| Formula | Symmetry | System | Method | Calculated minimum direct band gap [eV] |
|---|---|---|---|---|
| ordered Zr0.5Ti0.5GeO4 | Cmm2 | (100) facet, 9.6 Å film | HISS | 3.562 |
| ordered ReS0.5Te1.5 | P-1 | atomically thin sheet, 1 layer | rVV10 | 1.086 |